Crystal; Space group; System; Method; Remark; Result
CaPdGaGe; R3m; -; DFT-PBEsol; -; "density of states within about 0.2 eV of the Fermi level 0.434 states/eV per atom; mean Fermi velocity 6.026 10⁵ m/s"
LaAgZn2; Fm-3m; -; N12-SX; -; "density of states within about 0.2 eV of the Fermi level 0.321 states/eV per atom; mean Fermi velocity 5.537 10⁵ m/s"
Ti4O5; I4/m; -; DFT (LDA); -; density of states within about 0.2 eV of the Fermi level 0.434 states/eV per atom
AgAu2Sb; P4/mmm; on the lattice of InAu2Sb; DFT (r2SCAN); doubtful; "density of states within about 0.2 eV of the Fermi level 0.335 states/eV per atom; mean Fermi velocity 11.26 10⁵ m/s"
Cu3CS4; I-42m; +1% uniaxial strain along [001], other dimensions held; DFT-PBEsol; doubtful: the average over energy may be far from the value at the Fermi level itself, and can even change the other way; density of states within about 0.2 eV of the Fermi level 0.619 states/eV per atom
ordered Pd4Te0.5S0.5; P-4; +1.5% shear strain between [110] and [001]; DFT-PBEsol; -; "density of states within about 0.2 eV of the Fermi level 0.466 states/eV per atom; energy relative to the unstrained cell 0.496 meV/atom; shear stress 0.676 GPa"
MgLa3N; Pmmm; -3% biaxial strain in the (010) plane; r2SCAN+SOC; -; "density of states within about 0.2 eV of the Fermi level 0.950 states/eV per atom; energy relative to the unstrained cell 11.88 meV/atom; mean in-plane stress, positive in tension -2.199 GPa"
MgY2Ag; P4/mmm; -; OFR2; -; "density of states within about 0.2 eV of the Fermi level 0.968 states/eV per atom; mean Fermi velocity 2.724 10⁵ m/s"
Cr2Ni2AgAu3; Fmmm; -; DFT-PBEsol; -; "density of states within about 0.2 eV of the Fermi level 0.705 states/eV per atom; spin polarisation near the Fermi level 77.28 %; shear modulus (Hill average) 56.01 GPa; Young's modulus (Hill average) 151.0 GPa; largest spin moment on one atom 3.410 μB; Poisson's ratio (Hill average) 0.348"
L12 Ni3Sn; Pm-3m; +1% biaxial strain in the (001) plane; HSEsol; doubtful: the average over energy may be far from the value at the Fermi level itself, and can even change the other way; density of states within about 0.2 eV of the Fermi level 0.372 states/eV per atom
MgFe3O4; Pm-3m; spins 120° order; DFT-PBEsol; -; "density of states within about 0.2 eV of the Fermi level 0.927 states/eV per atom; largest spin moment on one atom 3.494 μB"
MnCo2Ga3; P4/mmm; -; DFT (r2SCAN); -; "density of states within about 0.2 eV of the Fermi level 0.397 states/eV per atom; spin polarisation near the Fermi level -22.99 %; shear modulus (Hill average) 69.27 GPa; Young's modulus (Hill average) 180.2 GPa; elastic constant C11 234.0 GPa; elastic constant C12 108.3 GPa"